crystal & symmetry & case & theory & remark & isotropic ²⁷Al hyperfine coupling a [MHz] & axial ²⁷Al hyperfine coupling b (A∥ = a + 2b) [MHz] \\
\hline
wurtzite AlN & No. 186 & point defect K_Al, charge -1, spin 1/2, about Cs symmetry, nucleus: Al with 4 N at 1.88 to 1.90 Å, 3.2 Å from the atom with the most spin, mean of 2 alike & DD-PBE0 on HSE06 geometries & the isotropic part lacks core polarization & 1.24 & 0.53 \\
α-Al₂O₃ & - & nearest-neighbor Hf_Al–Hf_Al pair, charge 0, spin 1, about Ci symmetry, nucleus: Al with 6 O at 1.84 to 2.01 Å, 3.57 Å from the atom with the most spin, mean of 2 alike & r2SCAN on HSE06 geometries & the ground state is unsure; the isotropic part lacks core polarization & 6.71 & 0.46 \\
zircon-type ZrSiO₄ & - & nearest-neighbor Al_Si–Al_Si pair, charge -1, spin 1/2, about Cs symmetry, nucleus: Al with 4 O at 1.73 Å, part of the defect, 3.3 Å from the atom with the most spin & PBEsol on HSE06 geometries & this charge is never the stable one; the isotropic part lacks core polarization & -5.82 & 0.28 \\